Computed values

| crystal | space group | case | method | remark | result |
|---|---|---|---|---|---|
| ordered Cd0.75Hg0.25Se0.5S0.25Te0.25 | Cm | - | r2SCAN | - | unit-cell edge length b 4.381 angstrom; c lattice constant 7.553 angstrom; density ρ 6.006 g/cm^3; average nearest-neighbour interatomic distance 2.633 angstrom; conventional unit-cell parameter β 117.8 deg; shortest center-to-vertex distance in the Se coordination polyhedron 2.649 angstrom |
| Br4 Cs2 Pb1 | C2/m | - | r2SCAN | without LO-TO splitting | highest-frequency Γ mode without LO–TO splitting 125 1/cm |
| Cu8 Ru1 | I4/mmm | at the lattice parameters of RuNi8 | LDA | - | density of electronic states g(E) within roughly 0.2 eV on either side of the Fermi level 0.635 states/eV per atom |
| Mn2 O6 Zr1 | P-31m | - | SevenNet-0 (machine-learned potential) | not the ground state | atomic volume 10.9 Å^3/atom |